Simulation summary

YFeO3 (space group Pm-3m)
functional: DFT-PBE
DOS within ~0.2 eV of EF: 0.506 states/eV per atom
DOS spin polarization near EF: -68.03 %
highest spin magnetic moment among all atomic sites: 2.361 μB